Simulation summary

At the r2SCAN+SOC level, Zr₃HfCN₃ in #99 shows a density of states within about 0.2 eV of the Fermi energy of 0.303 states/eV per atom.
At the PBEsol level, RuO₂ in #136 ((001) in-plane biaxial strain of -0.75%) shows a density of states within about 0.2 eV of the Fermi energy of 0.567 states/eV per atom, an E_strain of 1.612 meV/atom and an average in-plane stress (tensile positive) of -3.309 GPa.